## TaMoS₄ (P6̄m2, hexagonal)
PET-OMAD-S (machine-learned potential) results
remark: doubtful: it includes the strain energy of another functional's geometry
formation energy per atom: -1.03 eV per atom

## Al₂NP (P3m1, trigonal)
PBE results
formation energy per atom: -0.68 eV per atom

## ZrNiAl-type LaPtSn
PBEsol results
formation energy per atom: -1.10 eV per atom

## Al3P2N (Cmc21)
PBE results
remark: doubtful: it includes the strain energy of another functional's geometry
formation energy per atom: -0.81 eV per atom

## Pb₂TiNbO₆ (P4/mmm, tetragonal)
PBEsol results
formation energy per atom: -2.23 eV per atom

## Sr2BiTaO6 (P4/mmm)
r²SCAN+rVV10 results
remark: doubtful: it includes the strain energy of another functional's geometry
formation energy per atom: -2.59 eV per atom

## CdIn₂Se₂Te₂ (Ama2, orthorhombic)
PBE results
formation energy per atom: -0.46 eV per atom

## Zn₃SeTe₂ (P3m1, trigonal)
r2SCAN results
formation energy per atom: -0.63 eV per atom

## Sr2Hg4CdTl (R-3m)
PBE results
formation energy per atom: -0.38 eV per atom

## YScBN₃ (Imm2, orthorhombic)
PBEsol results
formation energy per atom: -0.94 eV per atom

## ordered In₀.₅Al₀.₅GaS₃ (Cm, monoclinic)
PBEsol results
formation energy per atom: -0.74 eV per atom

## CaBe3O4 (P-62c)
PBE results
formation energy per atom: -2.75 eV per atom

## SnGe₂N₄ (Imma, orthorhombic)
PBEsol results
remark: doubtful
formation energy per atom: 0.04 eV per atom

## BaSnS₃ (P6₃/mmc, hexagonal)
revPBE results
formation energy per atom: -1.08 eV per atom

## magnesium hafnate (MgHfO₃) (Cmce, orthorhombic)
LAK results
remark: doubtful: it includes the strain energy of another functional's geometry
formation energy per atom: -3.47 eV per atom

## Ti3C2F (P-4m2)
r2SCAN results
remark: doubtful: it includes the strain energy of another functional's geometry
formation energy per atom: -1.05 eV per atom

## indium(III) bromide (InBr₃), sheet
PET-OMat-S (machine-learned potential) results
formation energy per atom: -1.01 eV per atom

## ZrSiC₂ (P3m1, trigonal)
PBE results
formation energy per atom: -0.09 eV per atom

## CuBiNF (P3m1, trigonal)
PET-MAD-S 1.6 (machine-learned potential) results
formation energy per atom: -0.25 eV per atom

## Sr₂AlBiO₆ (Fm3̄m, cubic)
PBEsol results
formation energy per atom: -2.35 eV per atom

## ordered Ta₀.₂Nb₀.₈C (Amm2, orthorhombic)
PET-OMat-S (machine-learned potential) results
formation energy per atom: -0.15 eV per atom

## InBPAs (P4̄m2, tetragonal)
PBEsol results
remark: doubtful: it includes the strain energy of another functional's geometry
formation energy per atom: 0.11 eV per atom

## ordered GaTe₀.₂₅Se₀.₅S₀.₂₅ (P3m1, trigonal)
PBE+D3(BJ) results
formation energy per atom: -0.50 eV per atom

## Pb2SeTe (C2/m)
PET-OMat-S (machine-learned potential) results
remark: doubtful: it includes the strain energy of another functional's geometry
formation energy per atom: -0.44 eV per atom